Simulation summary

When Rb5CuSe3 [P-62m] is calculated with r2SCAN meta-GGA, the electron effective mass m* is 0.29 m_e. When ScAl3O6 [Cm] (+3.6% biaxial strain in (100), no Poisson relaxation) is calculated with mBJ (remark: doubtful), the electron effective mass m* is 2.06 m_e. When ZnSe [R3m] (+1.5% biaxial strain in (0001), no Poisson relaxation) is calculated with DFT (PBEsol), the electron effective mass m* is 0.09 m_e. As measured, unstrained ZnSe (phase not stated) has an electron mass of 0.16 m_e (4.2 K, photoluminescence). We ran r2SCAN meta-GGA on SrPbTi2O6 [P4/mmm] (under biaxial strain of -2% in the (001) plane) (remark: doubtful) and found that its electron effective mass m* is 0.65 m_e. We ran DFT (PBEsol) on K2PtC2 [P-3m1] ([11-20], [1-100] shear strain component = +5.4%) (remark: doubtful) and found that its electron effective mass m* is 0.23 m_e. When YSeH [P-6m2] (+1.5% biaxial strain in (0001), no Poisson relaxation) is calculated with revPBE, the electron effective mass m* is 0.28 m_e. When Ge3SiO8 [P2/m] (+2% biaxial strain in (100), no Poisson relaxation) is calculated with DFT (PBE), the electron effective mass m* is 0.22 m_e. We ran r2SCAN meta-GGA on Pb2CdWO6 [Imm2] and found that its electron effective mass m* is 1.86 m_e.